First-principles data

Task: estimate the r²SCAN result for Zr2NiRuSb2 in No. 122.
Answer: G 73.3 GPa, Young's modulus (Y) 187 GPa, Poisson's ratio (μ) 0.28, D_calc 8.11 g/cm³, hydrostatic bulk modulus 142 GPa and universal anisotropic index 0.02

Q: What does r2SCAN+U give for Ba2CoTeO6 in No. 225?
A: The G is 67.0 GPa, the Young's modulus (Y) is 172 GPa, the Poisson's ratio (μ) is 0.28, the D_calc is 6.82 g/cm³, the hydrostatic bulk modulus is 132 GPa and the universal anisotropic index is 0.71.

Task: estimate the r²SCAN result for FePd6Cu5 in Cmmm.
Answer: G 52.0 GPa, Young's modulus (Y) 142 GPa, Poisson's ratio (μ) 0.36, D_calc 10.5 g/cm³, hydrostatic bulk modulus 175 GPa and universal anisotropic index 5.0

Q: What does r²SCAN give for ScPdCuZn in F-43m?
A: The G is 32.3 GPa, the Young's modulus (Y) is 89.1 GPa, the Poisson's ratio (μ) is 0.38, the D_calc is 7.65 g/cm³, the hydrostatic bulk modulus is 123 GPa and the universal anisotropic index is 1.5.